Simulation summary

Na2Se [Cmce] was studied in r2SCAN+rVV10, where its net magnetization equals 0.00 μB per atom. Within r2SCAN meta-GGA, orthorhombic Rb2Au3Tl [No. 51] is found to have a net magnetization of 0.00 μB per atom. Within r2SCAN meta-GGA, orthorhombic FeNi4P [No. 31] (remark: the magnetic order is undecided) is found to have a net magnetization of 0.00 μB per atom. Within r2SCAN meta-GGA, orthorhombic CaPdGa2 [No. 63] is found to have a net magnetization of 0.00 μB per atom. Within DFT (PBE), orthorhombic HfFeP [No. 62] is found to have a net magnetization of 0.00 μB per atom. Within r2SCAN+U, hexagonal Sr3CrO5 [No. 186] (remark: the magnetic order is undecided) is found to have a net magnetization of 0.22 μB per atom. Within DFT (PBE), rhombohedral DySCl [No. 166] (remark: 4f moments left out) is found to have a net magnetization of 0.00 μB per atom. Within r2SCAN meta-GGA, hexagonal TiNiZn [No. 194] is found to have a net magnetization of 0.00 μB per atom.